Simulation summary

Task: estimate the transition-state theory on r²SCAN+rVV10 (no better than guessing on published processes) result for the initial uptake of tricarbonyl(1,3-cyclohexadiene)ruthenium after the inhibitor butylphosphonic acid (100 Pa; a full layer wherever it stays) on uncovered Ru(0001) compared with a SiOCH surrogate, methylated amorphous SiO2 carrying 2.8 Si-bound CH3 and 1.4 OH per nm² (10 Pa precursor partial pressure) (remark: this method missed its lab check on sticking probabilities; first steps on ideal surfaces, not a film's selectivity; one patch of a glass that a learned potential made; the slab may have a lower form; this approach missed its lab check on selectivity; uptake on Ru(0001) is rough; uptake on SiOCH may be too high).
Answer: log10 of the uptake rate on Ru(0001) over that on SiOCH (150 °C) -47.7 and log10 of the uptake rate on Ru(0001) over that on SiOCH (250 °C) -38.9